Simulation summary

At the PBE level, hexagonal InTiZrN (P-6m2, hexagonal) shows a density of states N(E) averaged over approximately E_F ± 0.2 eV of 0.515 states/eV per atom, a modulus of rigidity (Hill average) of 82.00 GPa, a Young's modulus (Voigt–Reuss–Hill average) of 204.1 GPa, a C11 of 239.2 GPa, a C12 of 69.05 GPa and a C13 of 88.22 GPa.

At the PBE level, the (010) orthorhombic AgAu surface (Pmmn, orthorhombic) (12.1 Å thick film) shows a density of states N(E) averaged over approximately E_F ± 0.2 eV of 0.318 states/eV per atom.

At the r²SCAN level, the (100) tetragonal GaThSi surface (I-4m2, tetragonal) (6.2 Å thick film) shows a density of states N(E) averaged over approximately E_F ± 0.2 eV of 0.519 states/eV per atom.

At the LDA level, orthorhombic TiGeSi (Fdd2, orthorhombic) shows a density of states N(E) averaged over approximately E_F ± 0.2 eV of 0.357 states/eV per atom.

According to PBEsol, the (010) orthorhombic CuCdGe surface (Ima2, orthorhombic) (6.3 Å thick film) has a density of states N(E) averaged over approximately E_F ± 0.2 eV of 0.362 states/eV per atom.

According to LDA, the (100) surface of Pt2Mo-type VNi2 (Immm) (6.2 Å film) has a density of states N(E) averaged over approximately E_F ± 0.2 eV of 1.196 states/eV per atom.

According to PBEsol, trigonal Sn4CuAu3 (P-3m1, trigonal) has a density of states N(E) averaged over approximately E_F ± 0.2 eV of 0.352 states/eV per atom.

At the PBE level, the (110) tetragonal FeMn surface (P4/mmm, tetragonal) (3.4 Å thick film) (remark: doubtful) shows a density of states N(E) averaged over approximately E_F ± 0.2 eV of 2.082 states/eV per atom.

At the r²SCAN level, rhombohedral Ni2Fe3 (R-3m, rhombohedral) shows a density of states N(E) averaged over approximately E_F ± 0.2 eV of 0.917 states/eV per atom, a spin polarization P close to the Fermi level of -70.17 % and a highest spin moment of any atom of 2.908 μ_B. Measurements on Fe0.6Ni0.4 (alloy, Fm-3m) find an ordered moment of 2.44 μB (polycrystal, for Fe, 298 K, disordered, neutron scattering).

At the PBEsol level, trigonal B4N3P (P3m1, trigonal) shows a density of states N(E) averaged over approximately E_F ± 0.2 eV of 0.076 states/eV per atom.

At the PBEsol level, the (10-10) trigonal CrMoC2 surface (P-3m1, trigonal) (7.3 Å thick film) (remark: doubtful) shows a density of states N(E) averaged over approximately E_F ± 0.2 eV of 0.537 states/eV per atom.

At the LDA level, orthorhombic WGeSi (Cmcm, orthorhombic) shows a density of states N(E) averaged over approximately E_F ± 0.2 eV of 0.180 states/eV per atom.

According to r²SCAN, the (001) orthorhombic NbTi2N3 surface (Immm, orthorhombic) (4.5 Å thick film) has a density of states N(E) averaged over approximately E_F ± 0.2 eV of 0.552 states/eV per atom.

According to PBE, the (11-20) surface of GaVC2 (P3m1) (8.4 Å film) has a density of states N(E) averaged over approximately E_F ± 0.2 eV of 0.361 states/eV per atom.

According to LDA, the (100) face of monoclinic niobium diarsenide (NbAs2) (C2/m, monoclinic) (12.1 Å thick film) has a density of states N(E) averaged over approximately E_F ± 0.2 eV of 0.467 states/eV per atom.

At the PBEsol level, the (100) monoclinic V2Nb3TaC6 surface (C2/m, monoclinic) (13.8 Å thick film) shows a density of states N(E) averaged over approximately E_F ± 0.2 eV of 0.459 states/eV per atom.

At the PBEsol level, the (11-20) trigonal Al2LaGe2 surface (P-3m1, trigonal) (6.5 Å thick film) shows a density of states N(E) averaged over approximately E_F ± 0.2 eV of 0.329 states/eV per atom.

According to r²SCAN, the (100) surface of HfTiSi2 (Pmn21) (5.5 Å film) has a density of states N(E) averaged over approximately E_F ± 0.2 eV of 0.448 states/eV per atom.

At the PBEsol level, trigonal Sn2ZnNi (P-3m1, trigonal) shows a density of states N(E) averaged over approximately E_F ± 0.2 eV of 0.384 states/eV per atom and an average v_F of 8.910 10⁵ m/s.

At the PBEsol level, the (100) monoclinic MoWSi4 surface (C2/m, monoclinic) (15.7 Å thick film) shows a density of states N(E) averaged over approximately E_F ± 0.2 eV of 0.304 states/eV per atom.

At the PW91 level, TiSi (Cmmm) shows a density of states N(E) averaged over approximately E_F ± 0.2 eV of 0.569 states/eV per atom and an average v_F of 4.669 10⁵ m/s.

At the AM05 level, rhombohedral CuCo (R-3m, rhombohedral) shows a density of states N(E) averaged over approximately E_F ± 0.2 eV of 1.024 states/eV per atom, an average v_F of 3.307 10⁵ m/s, a spin polarization P close to the Fermi level of -65.39 % and a highest spin moment of any atom of 1.560 μ_B.

According to r²SCAN, a (010) surface slab of ZrWSi2 (approximately 10 Å thick, indexed in the unit cell of the ordered structure) has a density of states N(E) averaged over approximately E_F ± 0.2 eV of 0.616 states/eV per atom.

According to PBE, the (010) orthorhombic NbTiSi4 surface (Amm2, orthorhombic) (3.5 Å thick film) has a density of states N(E) averaged over approximately E_F ± 0.2 eV of 0.934 states/eV per atom.

At the PBE+D4 level, rhombohedral Bi3Se4 (R-3m, rhombohedral) shows a density of states N(E) averaged over approximately E_F ± 0.2 eV of 0.396 states/eV per atom.

At the PBEsol level, the (11-20) δ1-molybdenum mononitride surface (7.1 Å thick film) shows a density of states N(E) averaged over approximately E_F ± 0.2 eV of 0.660 states/eV per atom.

At the PBEsol level, hexagonal VMnC2 (P-6m2, hexagonal) shows a density of states N(E) averaged over approximately E_F ± 0.2 eV of 0.335 states/eV per atom.

At the PBE level, the (101) tetragonal Co2EuSi2 surface (I4/mmm, tetragonal) (10.9 Å thick film) (remark: doubtful) shows a density of states N(E) averaged over approximately E_F ± 0.2 eV of 1.254 states/eV per atom and a spin polarization P close to the Fermi level of 43.88 %.

At the PBEsol level, hexagonal RuMo (P-6m2, hexagonal) shows a density of states N(E) averaged over approximately E_F ± 0.2 eV of 0.939 states/eV per atom and an average v_F of 4.819 10⁵ m/s.

According to r²SCAN, a 2D sheet of orthorhombic MoNbSe4 (Pmmn, orthorhombic) (4L) has a density of states N(E) averaged over approximately E_F ± 0.2 eV of 0.540 states/eV per atom.

According to PBE, the (010) orthorhombic Mo2Nb surface (Fmmm, orthorhombic) (9.0 Å thick film) has a density of states N(E) averaged over approximately E_F ± 0.2 eV of 0.790 states/eV per atom.

According to PBEsol, orthorhombic W6Ta (Fmmm, orthorhombic) has a density of states N(E) averaged over approximately E_F ± 0.2 eV of 0.387 states/eV per atom, a modulus of rigidity (Hill average) of 142.4 GPa, a Young's modulus (Voigt–Reuss–Hill average) of 369.8 GPa, a polycrystalline Poisson's ratio ν (Hill average) of 0.298, a longitudinal wave velocity of the polycrystalline aggregate of 5.089 km s⁻¹ and a speed of sound (shear waves, polycrystal) of 2.727 km s⁻¹.